DFT results

crystal, case, theory, Wiberg bond index (WBI) for Ga–N(ligand ring), minimum Ga–OH Wiberg bond order, highest WBI among the Ga–OH bonds, smallest Wiberg bond order among the Ga–OH2 bonds, largest Wiberg index between gallium and any aqua ligand
monocation [Ga(CH3N5)(OH)2(H2O)3]⁺ in water solution, "octahedral, singlet, ligand bound by 1 ring N, protonated at ring N; ligand, in any protonation state: 5-aminotetrazolate", ωB97M-V/SMD//B3LYP-D4 with no outer waters, 0.42, 0.61, 0.66, 0.28, 0.31